Simulation summary

NiSc<sub>3</sub>Ge<sub>2</sub> (No. 62) was studied in r2SCAN meta-GGA, where its energy of formation equals -0.84 eV per atom. Cs2Ni2RhSe4 (C2/m) was studied in HSE06 hybrid DFT, where its energy of formation equals -0.87 eV per atom. CsS<sub>3</sub>Br<sub>2</sub> (No. 2) was studied in r2SCAN+rVV10, where its energy of formation equals -0.65 eV per atom. In the lab, As (yellow) shows a formation enthalpy of 14.6 kJ/mol (relative to grey arsenic). Within r2SCAN+rVV10, As (No. 199) is found to have an energy of formation of 0.04 eV per atom. Experimentally, SnO2 (P42/mnm) has a formation enthalpy of -580.7 kJ/mol (tetragonal, 298 K). Within r2SCAN+rVV10, rutile SnO2 (P42/mnm) is found to have an energy of formation of -1.95 eV per atom. Within r2SCAN meta-GGA, SmMnO3 (Pnma) is found to have an energy of formation of -3.00 eV per atom. Within r2SCAN meta-GGA, ZnIrZr (No. 63) is found to have an energy of formation of -0.81 eV per atom. Within r2SCAN meta-GGA, ilmenite BiNaO<sub>3</sub> is found to have an energy of formation of -1.28 eV per atom. Within r2SCAN meta-GGA, Ag2BeGeS4 (I-4, #82) is found to have an energy of formation of -0.53 eV per atom. Within r2SCAN+rVV10, Ga<sub>4</sub>GeSb<sub>2</sub>Se (No. 121) is found to have an energy of formation of -0.25 eV per atom. VLiK<sub>2</sub>O<sub>4</sub> (No. 12) was studied in r2SCAN meta-GGA, where its energy of formation equals -2.45 eV per atom. L11 CuNi was studied in DFT (PBEsol), where its energy of formation equals 0.01 eV per atom. Within HSE06 hybrid DFT, PbBa<sub>2</sub>O<sub>3</sub> (No. 2) is found to have an energy of formation of -2.08 eV per atom. Hf2NiP (P21/m) was studied in r2SCAN meta-GGA, where its energy of formation equals -1.04 eV per atom. Within r2SCAN meta-GGA, Pt<sub>4</sub>Sr<sub>5</sub> (No. 62) is found to have an energy of formation of -0.85 eV per atom. Within r2SCAN meta-GGA, Zr3Pd4Sb4 (P-43m) is found to have an energy of formation of -0.81 eV per atom.